Task: estimate the HSE06 on r2SCAN geometries result for an O atom (bonded to 2 In and 1 Zn; to 2 In, 1 Ga and 1 Zn without the defect; 2.49 Å from the defect) at an O vacancy holding one H (charge +1; as H on metal; the missing O was bonded to 1 In and 2 Ga; nearest metals Ga at 1.8 Å, Ga at 2.0 Å, In at 2.5 Å, In at 3.2 Å and Zn at 3.2 Å) in a-InGaZnO4 model prepared by cooling at 270 K/ps (remark: such values missed their lab check; a learned potential made the glass; includes a lasting rearrangement of the glass).
Answer: NQCC C_Q for ¹⁷O 6.11 MHz